DFT results

r2SCAN meta-GGA gives the sulfur interstitial in titanium disilicide (TiSi2) (Fddd) (S on the Si site with the host atom pushed off it, p(S2) = 1 bar, assuming no compound formation) (remark: not checked against measurements) a log10 of the equilibrium concentration of dissolved S in atoms per host atom at 100 °C of -27.3, a log10 of the equilibrium concentration of dissolved S in atoms per host atom at 400 °C of -17.3 and a log10 of the equilibrium concentration of dissolved S in atoms per host atom at 800 °C of -12.6.
RPBE on rescaled r2SCAN geometries gives the sulfur interstitial in iridium (Ir) (Fm-3m) (1 bar S2 atmosphere, in the absence of compound formation) (remark: not checked against measurements; the small cell strains the interstitial, raising its energy) a log10 of the equilibrium concentration of dissolved S in atoms per host atom at 100 °C of -64.5, a log10 of the equilibrium concentration of dissolved S in atoms per host atom at 400 °C of -38.2 and a log10 of the equilibrium concentration of dissolved S in atoms per host atom at 800 °C of -25.9.
PBEsol on rescaled r2SCAN geometries predicts that the sulfur interstitial in nickel monosilicide (NiSi) (Pnma) (S on the Ni site with the host atom pushed off it, p(S2) = 1 bar, assuming no compound formation) (remark: not checked against measurements) has a log10 of the equilibrium concentration of dissolved S in atoms per host atom at 100 °C of -39.0, a log10 of the equilibrium concentration of dissolved S in atoms per host atom at 400 °C of -23.9 and a log10 of the equilibrium concentration of dissolved S in atoms per host atom at 800 °C of -16.8.